First-principles data

GGA-PBEsol predicts that BeCdSe₂ (beryllium cadmium selenide) in I4̄2d (remark: without LO-TO splitting) has a highest zone-center phonon of 505 cm-1. MACE-MPA-0 (machine-learned potential) predicts that HfZr₂N (hafnium zirconium nitride) in Immm (remark: without LO-TO splitting) has a highest zone-center phonon of 475 cm-1. rVV10 predicts that SnSb₃Te₆ in Cm (remark: without LO-TO splitting) has a highest zone-center phonon of 153 cm-1. EAM (force field) predicts that PtNi4Cu4 in I4/mmm (remark: without LO-TO splitting) has a highest zone-center phonon of 265 cm-1.